Within LDA (VWN), V2Re7 [P-3m1] (-2.4% biaxial strain in the (0001) plane, other dimensions held) is found to have a mean density of states in a window of roughly ±0.2 eV centred on E$_F$ of 0.791 states/eV per atom.